Relaxed structures from a DFT study of As on Ga's site near the interface of HfO2 on GaAs(110)

They can include metastable forms and reference structures, such as a clean host or a free molecule. Learned potentials proposed many of the starting structures, and made any amorphous part.

A periodic cell (As97Ga95H8Hf78O156), relaxed in HSE06:
434
Lattice="11.3358 12.0234 0 -11.3358 12.0234 0 -0.0142 0.5917 27.5038" pbc="T T T"
As -4.29 12.136 0.004
Ga -3.132 14.295 0.108
Ga 8.27 14.308 0.095
As -10.083 12.132 0.303
As 1.264 12.123 0.312
As -4.433 16.402 0.288
As 6.912 16.387 0.282
As 1.325 4.048 0.437
Ga -8.505 14.077 0.438
Ga 2.838 14.068 0.436
As 1.331 16.058 0.435
Ga 2.721 10.17 0.546
Ga -2.643 10.374 0.483
Ga 8.727 10.376 0.464
Ga -2.833 6.162 0.633
As 7.404 8.297 0.615
Ga -8.673 10.156 0.573
Ga -2.792 18.167 0.618
As 1.312 8.108 0.734
As -4.001 8.316 0.656
As 1.298 20.101 0.72
Ga 2.626 6.041 0.795
Ga 2.631 18.047 0.797
Ga 5.937 12.249 2.108
As -1.508 2.179 2.204
As 4.492 10.29 2.167
Ga -5.493 12.216 2.202
As -1.524 14.192 2.194
Ga 0.025 0.226 2.405
Ga 5.742 8.252 2.439
As -7.027 10.245 2.376
Ga 0.014 12.239 2.4
As 4.319 14.127 2.405
As -7.039 14.152 2.419
Ga -5.683 16.215 2.414
Ga 5.661 16.192 2.405
Ga -0.023 4.089 2.466
As 4.319 6.237 2.501
Ga -5.638 8.241 2.507
Ga -0.022 16.096 2.461
As 4.324 18.229 2.502
As -1.386 6.136 2.567
As -1.381 10.243 2.564
As -1.373 18.151 2.571
As -1.368 22.27 2.555
Ga -0.084 8.196 2.709
Ga -0.08 20.217 2.702
As 7.081 12.194 4.321
Ga -2.826 14.181 4.303
Ga 8.518 14.18 4.309
As 1.464 4.149 4.415
Ga -8.467 10.236 4.406
As 2.847 10.188 4.381
As -9.903 12.232 4.432
As -4.263 12.196 4.355
Ga -8.418 14.179 4.448
Ga 2.94 14.174 4.441
As -4.262 16.176 4.421
As 1.471 16.162 4.407
As 7.073 16.167 4.419
Ga -2.873 6.15 4.508
Ga 2.857 6.179 4.495
As -4.237 8.195 4.504
As 7.098 8.203 4.476
Ga -2.849 10.22 4.514
Ga 8.498 10.222 4.502
As 1.375 12.275 4.478
Ga -2.867 18.181 4.505
Ga 2.858 18.202 4.485
As 1.472 20.227 4.556
As 1.354 8.12 4.656
As -1.412 2.175 6.344
Ga 5.685 12.202 6.343
Ga 0.023 4.168 6.405
As -7.086 10.206 6.436
Ga -5.652 12.195 6.379
As -1.431 14.211 6.351
Ga -5.654 16.188 6.45
Ga 0.027 16.19 6.396
Ga 5.681 16.19 6.448
Ga 0.018 0.183 6.455
As -1.454 6.138 6.5
As 4.272 6.178 6.494
Ga -5.67 8.2 6.485
Ga 5.667 8.191 6.462
As -1.418 10.193 6.51
As 4.237 10.207 6.503
Ga -0.021 12.212 6.505
As -7.067 14.19 6.481
As 4.268 14.188 6.482
As -1.4 18.199 6.464
As 4.274 18.202 6.489
Ga 0.015 20.211 6.529
As -1.392 22.219 6.486
Ga -0.074 8.148 6.614
As 1.451 4.185 8.391
As -4.234 12.187 8.377
As 7.101 12.174 8.353
Ga -2.839 14.211 8.369
Ga 8.506 14.196 8.358
As 1.452 16.209 8.386
Ga -2.867 6.162 8.493
Ga 2.859 6.185 8.51
As -4.255 8.198 8.487
As 1.423 8.169 8.542
As 7.087 8.205 8.464
Ga -8.505 10.21 8.452
Ga -2.814 10.187 8.523
Ga 2.793 10.206 8.498
Ga 8.541 10.185 8.498
As -9.933 12.202 8.494
As 1.391 12.209 8.517
Ga -8.496 14.185 8.478
Ga 2.837 14.186 8.482
As -4.258 16.208 8.462
As 7.063 16.181 8.47
Ga -2.83 18.209 8.46
Ga 2.863 18.211 8.502
As 1.443 20.205 8.514
As -1.368 2.202 10.337
Ga 5.666 12.185 10.338
As -1.37 14.231 10.342
Ga 0.054 4.198 10.376
Ga -5.673 12.191 10.352
Ga 0.057 16.223 10.373
As -1.419 6.168 10.468
As 4.253 6.211 10.533
Ga -5.701 8.234 10.467
Ga 5.643 8.233 10.454
As -7.146 10.22 10.479
As -1.352 10.159 10.524
As 4.191 10.215 10.493
As -7.106 14.18 10.493
As 4.225 14.168 10.496
Ga -5.718 16.202 10.451
Ga 5.608 16.189 10.458
As -1.41 18.198 10.454
As 4.252 18.229 10.531
Ga 0.049 20.166 10.533
As -1.345 22.184 10.509
Ga 0.016 24.231 10.548
Ga 0.037 8.137 10.561
Ga 0.005 12.208 10.57
As -4.06 12.187 12.209
As 7.277 12.183 12.198
As 1.518 4.171 12.338
Ga -2.85 14.306 12.258
Ga 8.487 14.302 12.254
As 1.518 16.192 12.336
Ga -2.964 6.211 12.371
As -4.317 16.221 12.446
As 7.016 16.215 12.449
Ga -2.956 18.237 12.36
As -4.322 8.23 12.467
As 7.021 8.232 12.455
Ga -2.777 10.12 12.511
Ga 8.568 10.121 12.499
Ga -8.607 10.211 12.503
Ga 2.73 10.207 12.519
As 1.446 8.113 12.589
As -9.98 12.233 12.647
Ga 2.896 14.149 12.596
Ga -8.435 14.153 12.592
As 1.448 20.138 12.573
Ga 2.964 6.143 12.663
As 1.353 12.228 12.66
Ga 2.962 18.166 12.657
Ga -5.661 12.103 13.936
Ga 5.679 12.1 13.932
As -1.327 2.343 14.203
Ga -0.014 4.501 14.159
As -1.329 14.367 14.207
Ga -0.015 16.523 14.156
As -1.67 6.244 14.413
Ga -0.164 8.2 14.432
As -7.183 10.237 14.414
As 4.162 10.233 14.422
As -1.668 18.269 14.406
Ga -0.161 20.224 14.422
Ga -5.7 8.249 14.519
Ga 5.647 8.246 14.511
Ga -5.647 16.185 14.537
Ga 5.685 16.184 14.539
Ga -0.223 12.236 14.64
Ga 11.119 12.236 14.633
As -6.993 14.086 14.567
As 4.345 14.081 14.565
As -1.551 10.198 14.688
As -1.546 22.222 14.681
As 4.293 6.186 14.759
As 4.286 18.208 14.758
H -2.376 14.429 15.298
H 8.963 14.425 15.296
O 1.146 5.058 15.443
O 1.145 17.077 15.441
O -4.864 11.69 15.606
O 6.48 11.696 15.601
H -4.745 8.469 15.739
H 6.61 8.464 15.726
O -4.321 16.156 15.966
O 7.012 16.156 15.967
O 0.398 8.029 16.322
O 0.399 20.051 16.315
O 0.081 0.743 16.514
O 0.077 12.766 16.517
Hf -6.969 11.948 16.62
Hf 4.367 11.951 16.619
Hf -3.014 5.622 16.737
Hf -3.011 17.646 16.735
Hf 1.569 6.268 16.828
Hf 1.568 18.29 16.824
O -2.68 7.905 17.215
O -2.677 19.924 17.213
O -2.281 3.825 17.311
Hf -1.105 9.078 17.335
O -2.279 15.85 17.311
Hf -1.102 21.098 17.332
O -4.807 6.309 17.438
Hf -4.11 11.621 17.391
Hf 7.228 11.62 17.386
O -4.804 18.332 17.436
O -8.602 10.777 17.485
O 2.735 10.779 17.484
O -8.257 13.237 17.469
O -5.478 13.23 17.472
O 3.078 13.238 17.469
O 5.857 13.228 17.472
Hf -0.948 2.344 17.648
O 3.238 7.504 17.633
Hf -4.413 14.9 17.629
Hf 6.922 14.899 17.629
O 3.236 19.528 17.634
O 2.894 4.933 17.709
O -2.805 13.345 17.702
O 8.532 13.344 17.7
Hf -0.949 14.368 17.65
O 2.893 16.956 17.708
O -5.969 10.529 17.777
O 5.369 10.528 17.77
O -2.362 10.669 17.82
O 8.974 10.666 17.813
O -6.243 15.819 17.864
O 5.092 15.819 17.866
Hf 4.638 5.955 18.012
Hf 4.635 17.979 18.014
O 0.247 5.566 18.063
Hf -10.038 12.217 18.061
Hf 1.297 12.217 18.062
O 0.245 17.588 18.061
O 1.08 2.481 18.208
O 1.078 14.504 18.209
Hf -8.129 15.063 18.387
Hf 3.206 15.063 18.387
Hf -7.636 9.314 18.477
Hf 3.703 9.315 18.473
O -2.616 5.966 18.737
O 0.06 10.442 18.675
O -2.615 17.987 18.738
O 0.057 22.464 18.675
Hf -3.916 7.579 18.925
Hf -3.914 19.6 18.926
O -0.518 0.955 19.13
O -0.711 7.963 19.062
O -0.52 12.979 19.135
O -0.708 19.983 19.06
O -6.062 7.766 19.231
O 5.278 7.762 19.229
O -4.082 11.803 19.494
O 7.257 11.798 19.49
Hf -0.789 5.956 19.647
Hf -2.011 11.721 19.6
Hf 9.329 11.716 19.595
Hf -0.788 17.975 19.646
O -0.917 3.477 19.675
O -4.18 15.254 19.666
O 7.156 15.255 19.664
O -0.918 15.501 19.678
O 2.152 9.094 19.861
O -3.665 9.285 19.875
O 7.676 9.283 19.876
O 2.151 21.117 19.866
O -9.4 12.72 19.987
O 1.935 12.72 19.987
O -6.998 14.181 20.047
O 4.341 14.182 20.045
O -6.421 17.264 19.986
O 4.909 17.268 19.988
O 2.251 3.767 20.052
O 2.25 15.788 20.052
O -7.129 10.372 20.219
O 4.212 10.369 20.213
Hf 0.721 2.428 20.435
Hf 0.161 9.181 20.374
Hf 0.719 14.45 20.437
Hf 0.161 21.201 20.374
Hf -5.06 10.491 20.651
Hf 6.281 10.489 20.652
O -4.09 6.829 20.823
O -4.087 18.851 20.825
Hf -2.557 3.407 20.928
Hf -2.56 15.431 20.933
O -2.397 13.291 20.981
O 8.942 13.288 20.972
Hf -5.81 15.49 20.971
Hf 5.528 15.491 20.971
O 0.667 6.389 21.052
O -1.215 10.619 21.085
O 0.669 18.408 21.051
O -1.214 22.64 21.083
O -1.935 5.3 21.224
Hf -7.844 12.627 21.247
Hf 3.497 12.627 21.239
O -1.935 17.322 21.228
Hf 5.261 6.812 21.254
Hf 5.258 18.841 21.255
O 3.29 7.075 21.44
O 3.289 19.102 21.453
Hf 2.267 5.174 21.567
O -5.914 12.117 21.615
O 5.425 12.115 21.614
Hf 2.27 17.194 21.566
O -1.279 8.065 21.685
Hf -8.215 9.175 21.744
Hf 3.123 9.169 21.736
O -1.279 20.083 21.683
O -6.05 8.838 21.881
O 5.289 8.834 21.875
O 0.169 1.297 22.084
O 0.902 3.702 22.118
O 0.164 13.321 22.088
O 0.908 15.72 22.118
O -4.12 16.363 22.118
O 7.221 16.364 22.119
O 1.141 8.93 22.228
O -7.229 16.307 22.25
O 4.108 16.304 22.249
O 1.14 20.95 22.229
O -3.81 10.856 22.343
O 7.532 10.858 22.341
Hf -3.164 6.27 22.578
O -8.279 11.071 22.565
O 3.054 11.068 22.554
O -8.441 13.899 22.595
O 2.902 13.889 22.596
Hf -3.164 18.291 22.582
Hf -2.139 9.588 22.745
O -5.407 14.348 22.716
O 5.933 14.348 22.709
Hf -2.137 21.608 22.743
O -2.012 2.998 22.847
Hf -1.664 12.935 22.873
Hf 9.675 12.93 22.864
O -2.021 15.025 22.859
Hf 0.199 7.261 23.061
Hf 0.201 19.277 23.061
O -5.461 6.519 23.177
O -5.46 18.54 23.177
O -3.592 8.276 23.332
O -3.593 20.298 23.333
O 1.783 5.912 23.384
Hf -5.077 12.279 23.406
Hf 6.266 12.283 23.403
O 1.781 17.923 23.383
O -1.348 6.07 23.61
O -1.348 18.087 23.615
Hf 0.958 2.418 23.744
Hf 0.961 14.437 23.747
O -1.307 11.156 23.802
O -1.302 23.174 23.796
Hf -5.53 8.656 23.912
Hf 5.801 8.655 23.909
O -7.801 8.848 23.948
O 3.531 8.825 23.928
O -3.425 13.168 24.045
O 7.919 13.173 24.036
Hf -7.111 15.068 23.968
Hf 4.234 15.069 23.966
Hf -3.744 15.211 24.011
Hf 7.61 15.218 24.009
O -1.086 8.61 24.187
O -1.081 20.628 24.183
O -5.795 10.61 24.304
O 5.534 10.611 24.286
O -3.522 5.337 24.477
Hf 3.422 11.396 24.537
O -6.742 12.98 24.488
O 4.604 12.987 24.49
O -3.525 17.348 24.478
O -0.61 1.45 24.608
Hf -7.914 11.379 24.558
O -0.614 13.477 24.615
O -9.609 12.439 24.671
O 1.718 12.441 24.67
O 2.426 3.225 24.84
O 4.008 5.047 24.792
O 2.433 15.247 24.837
O 4.013 17.069 24.79
O 0.19 4.245 24.893
O 0.191 16.252 24.894
O -5.417 15.567 25.019
O 5.931 15.569 25.01
O 0.873 7.285 25.17
Hf -5.518 17.712 25.195
Hf 5.823 17.712 25.196
O 0.891 19.31 25.163
Hf 2.032 5.259 25.288
O 0.946 9.875 25.338
Hf 2.037 17.278 25.287
O 0.964 21.896 25.333
Hf -1.509 5.115 25.371
Hf -0.032 11.677 25.404
Hf -1.515 17.105 25.366
Hf -0.023 23.695 25.394
O -5.641 7.628 25.559
O 5.687 7.628 25.556
Hf 2.544 8.544 25.653
Hf 2.554 20.566 25.674
O -2.496 3.402 25.768
O -2.526 15.4 25.789
Hf -0.604 8.586 26.091
Hf -0.594 20.594 26.083
O -7.917 10.318 26.315
O 3.409 10.316 26.265
O 3.103 6.782 26.419
O 3.112 18.794 26.422
O -1.599 6.799 26.575
O -1.33 10.441 26.604
O -1.563 18.782 26.562
O -1.302 22.456 26.595
H -7.45 14.646 26.794
H 3.888 14.633 26.788
H 6.484 8.833 26.929
H -4.914 8.854 26.964
As 7.119 12.759 27.439

A periodic cell (As97Ga95H8Hf78O156, charge -1, net moment 1 μB), relaxed in HSE06:
434
Lattice="11.3358 12.0234 0 -11.3358 12.0234 0 -0.0142 0.5917 27.5038" pbc="T T T"
As -4.318 12.139 0.005
Ga -3.172 14.303 0.1
Ga 8.316 14.316 0.106
As -10.08 12.138 0.306
As -4.427 16.421 0.291
As 6.902 16.368 0.285
As 1.336 4.069 0.436
As 1.226 12.083 0.399
Ga -8.51 14.089 0.435
As 1.339 16.033 0.443
Ga -2.677 10.373 0.486
Ga 8.744 10.373 0.46
Ga 2.812 14.012 0.48
Ga -2.866 6.156 0.629
As 7.508 8.246 0.633
Ga -8.676 10.157 0.574
Ga -2.723 18.134 0.627
As 1.292 8.115 0.73
As -4.029 8.313 0.662
As 1.3 20.096 0.724
Ga 2.634 6.078 0.782
Ga 2.624 18.034 0.802
As 4.87 10.17 1.177
Ga 2.489 10.206 1.35
Ga 5.897 12.155 2.123
As -1.484 2.194 2.224
Ga -5.51 12.223 2.208
As -1.599 14.251 2.202
Ga 0.032 0.231 2.412
Ga 5.743 8.325 2.43
As -7.034 10.244 2.383
Ga -0.106 12.308 2.401
As 4.319 14.078 2.424
As -7.043 14.17 2.418
Ga -5.689 16.238 2.412
Ga 5.65 16.159 2.409
Ga -0.006 4.104 2.47
As 4.34 6.276 2.483
Ga -5.655 8.232 2.516
Ga -0.013 16.09 2.468
As 4.319 18.208 2.506
As -1.435 6.107 2.569
Ga -0.16 8.164 2.649
As -1.418 10.247 2.564
As -1.344 18.141 2.601
As -1.357 22.277 2.563
Ga -0.075 20.224 2.71
As 2.628 10.235 3.999
As 7.064 12.183 4.326
Ga -2.861 14.206 4.322
Ga 8.508 14.167 4.305
As 1.479 4.213 4.418
Ga -8.47 10.245 4.413
As -4.278 12.206 4.361
As -9.894 12.255 4.438
Ga 2.935 14.124 4.447
Ga -8.418 14.218 4.448
As 1.474 16.126 4.419
As -4.282 16.202 4.432
As 7.062 16.155 4.428
Ga -2.893 6.143 4.518
Ga 2.885 6.253 4.47
As -4.254 8.191 4.513
As 7.088 8.22 4.481
Ga -2.875 10.221 4.509
Ga 8.499 10.227 4.503
As 1.297 12.249 4.452
Ga -2.877 18.202 4.505
Ga 2.856 18.181 4.488
As 1.339 8.217 4.562
As 1.481 20.222 4.561
As -1.41 2.187 6.338
Ga 0.026 4.185 6.397
As -7.089 10.211 6.443
As 4.192 10.198 6.399
Ga -5.663 12.206 6.383
Ga 5.669 12.15 6.352
As -1.434 14.216 6.352
Ga 0.022 16.196 6.399
Ga 5.668 16.17 6.449
Ga 0.02 0.195 6.455
As -1.42 6.178 6.477
As 4.273 6.218 6.491
Ga -5.682 8.198 6.491
Ga 5.662 8.245 6.472
As -1.444 10.206 6.511
Ga -0.034 12.207 6.528
As -7.07 14.208 6.484
As 4.269 14.16 6.488
Ga -5.672 16.218 6.453
As -1.403 18.208 6.464
As 4.271 18.192 6.494
Ga 0.017 20.218 6.529
As -1.386 22.228 6.487
Ga -0.038 8.209 6.591
As 1.451 4.197 8.388
Ga 2.85 10.213 8.448
As -4.24 12.196 8.379
As 7.106 12.177 8.352
Ga -2.841 14.219 8.369
Ga 8.51 14.199 8.351
As 1.45 16.209 8.388
Ga -2.845 6.18 8.473
Ga 2.856 6.202 8.498
As -4.259 8.2 8.488
As 1.437 8.197 8.534
As 7.097 8.214 8.468
Ga -8.508 10.216 8.456
Ga -2.826 10.192 8.529
Ga 8.549 10.193 8.501
As -9.932 12.211 8.497
As 1.401 12.197 8.521
Ga -8.498 14.196 8.479
Ga 2.834 14.183 8.478
As -4.26 16.22 8.459
As 7.077 16.193 8.457
Ga -2.827 18.219 8.462
Ga 2.86 18.211 8.503
As 1.444 20.208 8.517
As -1.366 2.208 10.335
Ga 5.675 12.188 10.337
As -1.369 14.233 10.341
Ga 0.056 4.204 10.372
Ga -5.675 12.199 10.355
Ga -5.716 16.212 10.449
Ga 0.058 16.225 10.374
Ga 5.62 16.196 10.448
As -1.415 6.176 10.461
As 4.253 6.222 10.525
Ga 0.042 8.147 10.547
Ga -5.701 8.235 10.469
Ga 5.65 8.243 10.452
As -7.145 10.224 10.481
As -1.355 10.164 10.525
As 4.196 10.223 10.485
As -7.106 14.189 10.493
As 4.233 14.174 10.489
As -1.407 18.202 10.457
As 4.254 18.23 10.53
Ga 0.052 20.17 10.536
As -1.339 22.19 10.514
Ga 0.009 12.21 10.565
Ga 0.02 24.237 10.551
As -4.061 12.191 12.21
As 7.28 12.188 12.203
As 1.522 4.177 12.334
Ga -2.848 14.309 12.257
Ga 8.492 14.306 12.254
As 1.521 16.193 12.335
Ga -2.96 6.215 12.366
As -4.314 16.225 12.444
As 7.02 16.218 12.446
Ga -2.953 18.242 12.361
As -4.32 8.233 12.469
As 7.024 8.236 12.457
Ga -2.777 10.124 12.513
Ga 8.572 10.125 12.502
Ga -8.605 10.214 12.504
Ga 2.733 10.212 12.508
As 1.448 8.119 12.581
As -9.976 12.238 12.649
Ga -8.431 14.16 12.593
Ga 2.905 14.152 12.589
As 1.452 20.141 12.575
Ga 2.969 6.15 12.656
As 1.356 12.233 12.658
Ga 2.966 18.167 12.656
Ga -5.659 12.106 13.94
Ga 5.68 12.103 13.935
As -1.32 2.347 14.202
Ga -0.008 4.506 14.156
As -1.326 14.369 14.205
Ga -0.011 16.522 14.155
As -1.668 6.247 14.409
Ga -0.162 8.204 14.429
As -7.18 10.239 14.415
As 4.161 10.236 14.416
As -1.664 18.27 14.406
Ga -0.156 20.224 14.425
Ga -5.7 8.248 14.519
Ga 5.648 8.25 14.511
Ga -5.64 16.186 14.537
Ga 5.686 16.183 14.536
Ga -0.217 12.239 14.641
Ga 11.122 12.238 14.635
As -6.991 14.09 14.569
As 4.344 14.083 14.567
As -1.548 10.202 14.687
As -1.541 22.223 14.682
As 4.298 6.188 14.755
As 4.287 18.207 14.756
H -2.37 14.435 15.298
H 8.97 14.433 15.295
O 1.156 5.068 15.434
O 1.147 17.074 15.442
O -4.861 11.689 15.607
O 6.477 11.69 15.603
H -4.746 8.468 15.74
H 6.608 8.471 15.728
O -4.311 16.152 15.96
O 7.01 16.154 15.964
O 0.398 8.032 16.318
O 0.402 20.049 16.316
O 0.083 0.741 16.512
O 0.08 12.763 16.519
Hf -6.967 11.945 16.625
Hf 4.367 11.943 16.623
Hf -3.017 5.621 16.734
Hf -3.005 17.645 16.736
Hf 1.571 6.271 16.828
Hf 1.567 18.284 16.829
O -2.683 7.909 17.209
O -2.673 19.926 17.211
O -2.282 3.826 17.307
Hf -1.104 9.079 17.337
O -2.273 15.848 17.313
Hf -1.098 21.099 17.335
O -4.812 6.307 17.433
Hf -4.105 11.622 17.392
Hf 7.229 11.618 17.39
O -4.799 18.327 17.426
O -8.599 10.774 17.485
O 2.736 10.772 17.486
O -8.258 13.234 17.468
O -5.478 13.227 17.473
O 3.077 13.23 17.473
O 5.856 13.226 17.471
O 3.237 7.507 17.626
Hf -4.412 14.899 17.626
Hf 6.921 14.896 17.627
O 3.233 19.521 17.635
Hf -0.95 2.342 17.65
O 2.894 4.937 17.71
O -2.807 13.345 17.692
O 8.527 13.345 17.692
Hf -0.947 14.364 17.657
O 2.892 16.949 17.709
O -5.967 10.527 17.779
O 5.368 10.526 17.773
O -2.358 10.672 17.823
O 8.98 10.669 17.813
O -6.245 15.814 17.846
O 5.09 15.813 17.868
Hf 4.642 5.956 18.005
Hf 4.633 17.972 18.018
O 0.242 5.563 18.052
Hf -10.039 12.214 18.062
Hf 1.295 12.209 18.069
O 0.243 17.582 18.061
O 1.079 2.478 18.205
O 1.079 14.494 18.214
Hf -8.129 15.062 18.384
Hf 3.204 15.055 18.393
Hf -7.636 9.309 18.479
Hf 3.701 9.31 18.484
O -2.619 5.968 18.728
O 0.065 10.436 18.675
O -2.612 17.988 18.734
O 0.066 22.457 18.672
Hf -3.921 7.581 18.919
Hf -3.915 19.602 18.923
O -0.713 7.962 19.059
O -0.525 12.971 19.137
O 10.815 12.971 19.126
O -0.705 19.98 19.061
O -6.065 7.764 19.226
O 5.281 7.761 19.21
O -4.082 11.807 19.494
O 7.255 11.797 19.487
Hf -0.79 5.955 19.639
Hf -2.014 11.716 19.613
Hf 9.324 11.713 19.604
Hf -0.788 17.973 19.649
O -0.92 3.472 19.667
O -4.176 15.246 19.662
O 7.154 15.249 19.662
O -0.913 15.494 19.687
O 2.153 9.089 19.862
O -3.669 9.289 19.864
O 7.679 9.286 19.869
O 2.153 21.11 19.866
O 2.251 3.765 20.049
O -9.401 12.719 19.985
O 1.928 12.711 19.995
O -6.999 14.182 20.041
O 4.33 14.17 20.05
O -6.391 17.255 19.966
O 4.909 17.264 19.988
O 2.245 15.784 20.052
O -7.131 10.367 20.216
O 4.203 10.393 20.224
Hf 0.719 2.428 20.436
Hf 0.165 9.172 20.378
Hf 0.721 14.439 20.45
Hf 0.163 21.198 20.377
Hf -5.064 10.491 20.648
Hf 6.286 10.486 20.663
O -4.092 6.833 20.815
O -4.084 18.844 20.813
Hf -2.558 3.408 20.928
Hf -2.559 15.429 20.938
O 0.659 6.392 21.042
O -2.394 13.288 20.989
O 8.947 13.288 20.969
Hf -5.807 15.488 20.966
Hf 5.526 15.475 20.97
O -1.208 10.614 21.088
O 0.668 18.396 21.056
O -1.204 22.636 21.082
O -1.939 5.302 21.209
Hf 3.504 12.578 21.237
O -1.937 17.321 21.224
Hf 5.266 6.796 21.253
Hf -7.85 12.634 21.25
Hf 5.258 18.836 21.256
O 3.291 7.051 21.364
O 3.289 19.098 21.456
Hf 2.263 5.181 21.556
O -5.918 12.12 21.607
O 5.439 12.126 21.612
Hf 2.271 17.186 21.572
O -1.284 8.065 21.683
Hf -8.214 9.173 21.745
O -1.276 20.081 21.685
O 5.308 8.82 21.836
Hf 3.13 9.142 21.753
O -6.053 8.837 21.876
O 0.176 1.298 22.084
O 0.891 3.708 22.108
O 0.167 13.316 22.108
O 0.94 15.695 22.133
O -4.12 16.36 22.111
O 7.228 16.375 22.117
O 1.141 8.921 22.231
O -7.223 16.32 22.239
O 4.108 16.293 22.244
O 1.141 20.946 22.23
O -3.814 10.858 22.335
O 7.565 10.883 22.322
Hf -3.165 6.273 22.571
O 3.062 11.037 22.587
O -8.28 11.073 22.563
O 2.952 13.823 22.637
O -8.442 13.914 22.59
Hf -3.167 18.3 22.582
Hf -2.143 9.588 22.747
O -5.41 14.35 22.713
O 5.959 14.357 22.7
Hf -2.139 21.603 22.746
O -2.001 3 22.839
Hf -1.665 12.933 22.889
Hf 9.683 12.925 22.863
O -2.021 15.028 22.864
Hf 0.191 7.257 23.066
Hf 0.202 19.274 23.068
O -5.465 6.52 23.175
O -5.45 18.526 23.169
O -3.604 8.279 23.319
O -3.607 20.304 23.306
O 1.787 5.917 23.37
Hf -5.083 12.281 23.4
Hf 6.288 12.296 23.401
O 1.78 17.917 23.387
O -1.35 6.054 23.588
O -1.343 18.078 23.608
Hf 0.952 2.441 23.747
O 3.559 8.589 23.82
O -1.318 11.153 23.813
Hf 0.959 14.422 23.781
O -1.291 23.171 23.794
Hf 5.756 8.646 23.902
Hf -5.536 8.658 23.909
O -7.802 8.848 23.947
O -3.435 13.169 24.044
O 7.942 13.184 24.04
Hf -7.115 15.082 23.966
Hf 4.256 15.077 23.969
Hf -3.753 15.212 24.006
Hf 7.633 15.229 24.016
O -1.119 8.593 24.188
O 5.514 10.614 24.201
O -1.091 20.618 24.193
O -5.795 10.613 24.301
O -3.516 5.356 24.479
Hf 3.427 11.531 24.545
O -6.747 12.984 24.48
O -3.521 17.345 24.472
O -0.606 1.452 24.605
Hf -7.915 11.382 24.559
O 4.701 13.053 24.552
O -0.639 13.475 24.635
O -9.601 12.443 24.674
O 1.678 12.493 24.707
O 2.428 3.241 24.836
O 4.012 5.061 24.798
O 2.45 15.251 24.834
O 4.022 17.077 24.794
O 0.199 4.253 24.886
O 0.199 16.231 24.897
O -5.42 15.567 25.019
O 5.951 15.589 25.004
O 0.83 7.26 25.165
Hf -5.509 17.719 25.201
Hf 5.834 17.717 25.202
O 0.896 19.312 25.16
Hf 2.038 5.295 25.286
O 0.892 9.868 25.308
Hf 2.046 17.273 25.291
O 0.966 21.89 25.331
Hf -1.494 5.135 25.368
Hf -0.051 11.671 25.436
Hf -1.512 17.086 25.354
Hf -0.018 23.695 25.392
O -5.643 7.636 25.559
O 5.732 7.627 25.559
Hf 2.548 8.596 25.578
Hf 2.553 20.565 25.677
O -2.473 3.427 25.761
O -2.54 15.393 25.79
O 3.418 10.282 26.024
Hf -0.615 8.584 26.09
Hf -0.597 20.59 26.092
O -7.916 10.32 26.317
O 3.087 6.83 26.409
O 3.107 18.791 26.429
O -1.622 6.803 26.586
O -1.36 10.436 26.614
O -1.512 18.738 26.558
O -1.275 22.465 26.594
H 3.837 14.563 26.809
H -7.45 14.651 26.796
H 6.609 8.753 26.935
H -4.952 8.849 26.978
As 7.175 12.792 27.458
